Calculated properties

Calculations on wurtzite-structure GaN containing 12.5 at.% magnesium and 4.17 at.% tungsten relative to total cations (zero pressure, one Ga40Mg6W2N48 SQS) with r²SCAN+rVV10 yield a mean Born effective charge of gallium at right angles to the c axis of 2.68 e, an average Born effective charge of Ga along the c axis of 2.80 e, a mean Born effective charge of magnesium at right angles to the c axis of 1.88 e, an average Born effective charge of Mg along the c axis of 2.07 e, a mean Born effective charge of tungsten at right angles to the c axis of 3.30 e and an average Born effective charge of W along the c axis of 4.26 e.